Computed values

With PBE spin-spin tensor, we obtain for NV⁻ in 3C-SiC with back Sn+Sn+Sn at (−0.3, −0.3, −2)% strain a D$_{ZFS}$ of 1507 MHz.